Formula & Space group & Case & Method & Remark & κL (300 K, defect mass perturbation only) [W/(m K)] & Lattice thermal conductivity at 300 K with defect scattering from force-constant changes only [W/(m K)] \\
\hline
3C-SiC & F-43m & Fe on C's site, neutral, Fe relaxed off the site, like an interstitial beside a vacancy, 1e20 defects/cm³ & r2SCAN + T-matrix and Boltzmann transport & this method missed its lab check; may not be converged in the phonon mesh & 276 & 219 \\